Calculated properties

We ran LDA on AgAuTa₆ (Pm3̄) (remark: doubtful: it includes the strain energy of another functional's geometry) and found that its ΔHf is 0.08 eV atom⁻¹.

When HfPtTe₆Zr (P3m1) is calculated with LDA, the DOS within ~0.2 eV of EF is 0.302 states/eV per atom.

We ran GGA-PBEsol on InO₇Ru₂Y (Imma) (remark: not the ground state; doubtful) and found that its ΔHf is -1.75 eV atom⁻¹.

We ran r²SCAN on Ga3Al3N4P2 (P3m1) (-4.5% uniaxial strain along [11-20], other dimensions held) and found that its DOS within ~0.4 eV of EF is 0.072 states/eV per atom, its strain energy Es is 23.43 meV/atom and its uniaxial normal stress (compression negative) is -12.40 GPa.

We ran GGA-PBEsol on AlMo₄Ru₅ (P4/mmm) (shear strain of +0.75% between the [100] and [001] directions) and found that its DOS within ~0.2 eV of EF is 0.947 states/eV per atom, its strain energy Es is 0.385 meV/atom and its shear stress σs is 1.183 GPa.

When BGeLiO₄ (I4̄) is calculated with GGA-PBEsol (remark: without LO-TO splitting), the highest Γ-point phonon frequency is 924 1/cm.

When C₂₆H₁₆Te₂ (P2/c) is calculated with rVV10, the incompressibility is 12 GPa.

We ran LDA on Fe₆Ga₂N (P4/mmm) and found that its magnetic moment is 0.99 Bohr magnetons per atom.

We ran PET-OMat-S (machine-learned potential) on AuCuPd₂Sn₄ (P3̄m1) and found that its ΔHf is -0.31 eV atom⁻¹.

As measured, SnS (phase not stated) at ambient pressure has a band gap of 1.1 eV (indirect, bulk). When rock-salt SnS (Fm-3m) (at 4.5 GPa) is calculated with r²SCAN, the theoretical energy band gap is 0.00 eV.

We ran mBJ on Cd₂MgTe₃ (Cc) and found that its theoretical direct gap Eg,dir is 2.243 eV.

We ran r²SCAN on AgCuO₄S (I4̄) and found that its unit cell dimension a is 5.739 Å, its c is 5.640 Å, its calculated density is 4.782 g/cm^3 and its mean nearest-neighbor separation is 1.708 Å.